Simulation summary

## orthorhombic ScHOSe (Cmc2₁, orthorhombic)
HSE06+D3 results
calculated band gap: 3.41 eV

## cubic NaBa₄Ta₃O₁₂ (Im3̄m, cubic), +4.5% shear strain between [110] and [001]
PBEsol results
remark: doubtful: the result may have an error that comes from the set-up or the analysis
hole mass (harmonic mean over directions): 1.038 m_e

## La3AsS3 (P21/m), -0.8% uniaxial strain along [001]
SCAN0 results
calculated smallest direct gap: 1.681 eV

## VI₃ (vanadium(III) iodide), freestanding sheet
PBEsol results
ionization potential: 5.22 eV

## monoclinic BaSrLaNbO₆ (Cm, monoclinic)
SevenNet-0 (machine-learned potential) results
energy of formation: -3.01 eV per atom

## orthorhombic VCoSi (Pnma, orthorhombic), +1% biaxial strain in the (010) plane
MACE-MPA-0 (machine-learned potential) results
energy relative to the unstrained cell: 1.543 meV/atom
mean in-plane stress, positive in tension: 1.906 GPa

## tetragonal Ba₄SbTe₂Br (I4/mmm, tetragonal)
r2SCAN results
hole mass (harmonic mean over directions): 0.420 m_e
shear modulus (Hill average): 16.41 GPa
Young's modulus (Hill average): 41.14 GPa
elastic constant C11: 70.97 GPa
elastic constant C12: 8.70 GPa

## trigonal Mg₂CdZnO₄ (P3m1, trigonal), +1.2% biaxial strain in the (0001) plane
PBEsol results
remark: doubtful
mean electronic relative permittivity: 4.448
long-wavelength refractive index (mean over directions): 2.109

## YAP (yttrium monoaluminate), +3% biaxial strain in the (100) plane, other dimensions held
r2SCAN results
calculated band gap: 5.99 eV

## KAg2PO4 (I-42m)
HSE06 results
remark: doubtful: it includes the strain energy of another functional's geometry
energy of formation: -1.59 eV per atom

## tetragonal CoRh₄Ni₂Cu (P4mm, tetragonal), on the lattice of CoPt4Ni2Cu
HSE06 results
density of states within about 0.2 eV of the Fermi level: 0.631 states/eV per atom
spin polarisation near the Fermi level: -56.76 %
largest spin moment on one atom: 2.368 μB

## tetragonal EuAg₂Si₂ (I4/mmm, tetragonal), +1.6% biaxial strain in the (110) plane
PBEsol results
net moment: 1.35 μB per atom

## trigonal Nb₃CrAl₂B₂ (P3m1, trigonal), on the lattice of Nb3CrAl2C2
MS0 results
calculated band gap: 0.00 eV

## tetragonal Pd₅PbAs (P4/mmm, tetragonal), -2.4% biaxial strain in the (001) plane, other dimensions held
LDA results
mean in-plane stress, positive in tension: -10.95 GPa

## V6WFe (Amm2), -0.5% biaxial strain in the (001) plane
r2SCAN results
lattice constant a: 4.196 Å
lattice constant b: 5.939 Å
lattice constant c: 8.368 Å
density: 8.684 g/cm³
mean distance to the nearest neighbour: 2.547 Å
shortest distance from V to its first shell of neighbours: 2.533 Å

## tetragonal Ca₄SbS₂Cl (I4/mmm, tetragonal)
r2SCAN results
elastic constant C13: 17.96 GPa
elastic constant C33: 92.51 GPa
elastic constant C44: 25.43 GPa
Poisson's ratio (Hill average): 0.223
longitudinal speed of sound in a polycrystal: 5.412 km/s
transverse speed of sound in a polycrystal: 3.233 km/s